r²SCAN with semicore states predicts that an O atom (bonded to 2 Ga and 2 Zn at 1.84 to 2.04 Å) in amorphous phase of InGaZnO4 (270 K/ps quench) (melt-quench model no. 6, without defects) (remark: such values missed their lab check; a learned potential made the glass) has a ¹⁷O C_Q of -3.19 MHz.